* YCu2Zn3 [P6/mmm]: DFT-r2SCAN bulk modulus K 105 GPa
* Hf3Zr3FeTe2 [P-62m]: DFT-r2SCAN logarithmic volume derivative of the magnetic moment 2.54, bulk modulus 120 GPa
* SrNb3O7N [Cm]: DFT-r2SCAN bulk modulus K 121 GPa
* Co2Ni5Pt2 [C2/m]: DFT-r2SCAN unsigned on-site spin magnetic moment (Co, w/ SOC) 2.11 Bohr magnetons, unsigned on-site spin magnetic moment (Ni, w/ SOC) 0.85 Bohr magnetons, unsigned on-site spin magnetic moment (Pt, w/ SOC) 0.34 Bohr magnetons, total ms (with SOC) 8.51 μB per formula unit
* SrAsO3 [Cm]: DFT-r2SCAN m*h,∥c 1.1 m0
* Zr4CoAl [P4/mcc]: DFT-r2SCAN average spin moment ms per Co site including the moments it induces 0.27 Bohr magnetons
* CaFe2Si3 [Cmcm]: DFT-r2SCAN resistivity × MFP, worst axis 45.1 ×10⁻¹⁶ Ω m²
* Sr3Ca7Au4 [C2/m]: DFT-r2SCAN resistivity × MFP, worst axis 41.3 ×10⁻¹⁶ Ω m²
* BaRhOF4 [Pbcm]: DFT-HSE06 maximum absolute local magnetic moment on Rh (atomic-sphere integration) 0.50 Bohr magnetons, maximum absolute local magnetic moment on O (atomic-sphere integration) 0.30 Bohr magnetons
* C10H12ClCuNO4 [P-1]: r2SCAN+rVV10 net magnetic moment μ 0.00 μB/atom
* NpAsP [P4/nmm], 237Np Mössbauer parameters: DFT-r2SCAN isomer shift (IS) at the Np site relative to NpAl2 1 mm/s
* CsLi2SbS4 [I-42m]: r2SCAN+rVV10 modulus of the lithium nuclear quadrupole coupling e²Qq/h 0.140 MHz, highest Li NQR frequency 0.070 MHz, Sb-site Vzz -2.55 ×10²¹ V/m², asymmetry parameter of the electric field gradient at Sb 0.00, modulus of the antimony nuclear quadrupole coupling e²Qq/h 33.5 MHz, highest Sb NQR frequency 10.1 MHz